{"formula": "K2PmDySe4", "sg": "P2/m", "xc": "r2SCAN+rVV10", "electron effective mass along the b axis [m0]": 0.47, "electron effective mass m_e* at 2° from a [m0]": 0.50, "conduction-band effective mass at 2° from the normal to the (001) plane [m0]": 0.76}
{"formula": "AuIn5Te8", "sg": "C2", "xc": "r2SCAN+rVV10", "conduction-band effective mass at 5° from the normal to the (001) plane [m0]": 0.12, "electron effective mass m_e* at 5° from a [m0]": 0.13, "electron effective mass along the b axis [m0]": 0.18}
{"formula": "ordered Rb2Sn0.5Si0.5S3", "sg": "Cm", "xc": "r2SCAN+rVV10", "electron effective mass along the b axis [m0]": 0.90, "effective mass of electrons along the ab-plane normal [m0]": 1.0, "a-axis electron effective mass [m0]": 2.9}
{"formula": "Ba6RhP2Cl3", "sg": "C2/m", "xc": "r2SCAN+rVV10", "effective mass of conduction electrons along a direction inclined 6° to the reciprocal lattice vector a* [m0]": 2.1, "m_e* (6° from [001]) [m0]": 3.2, "electron effective mass along the b axis [m0]": 3.5}